Compound, Space group, Functional, Density of states within about 0.4 eV of the Fermi level [states/eV per atom], Shear modulus (Hill average) [GPa], Young's modulus (Hill average) [GPa], Elastic constant C11 [GPa], Elastic constant C12 [GPa], Elastic constant C13 [GPa]
La2CoIn8, P4/mmm, r²SCAN, 0.447, 36.13, 91.01, 113.2, 38.19, 38.26